First-principles data

[r²SCAN+rVV10] YInN₂ [P4/mmm]: energy of mixing from YN and InN in the Fm-3m structure = 41.31 meV/atom